## a-SiO2 with an OH site density of 4.1 sites/nm², reaction O-H* + Mo(NtBu)2(NMe2)2 → O-Mo(NtBu)2(NMe2)* + HNMe2 (Mo(NtBu)2(NMe2)2 = bis(tert-butylimido)bis(dimethylamido)molybdenum) at a full inhibitor layer of (dimethylamino)trimethylsilane (bound by SiMe3(NMe2) + H* → SiC3H9* + C2H7N; 2.8 per nm²), 1.45 nm² cell, gas at 10 Pa
transition-state theory on optB88-vdW//r²SCAN+rVV10 results
remark: not checked against measurements; one patch of a glass that a learned potential made; the slab has a lower form; with estimated vibrations
log10 of the net rate per site in s⁻¹ at 150 °C, for this reaction in the absence of competing ones: -22.6
log10 of the net rate per site in s⁻¹ at 250 °C, for this reaction in the absence of competing ones: -19.8
log10 of the net rate per site in s⁻¹ at 350 °C, for this reaction in the absence of competing ones: -17.9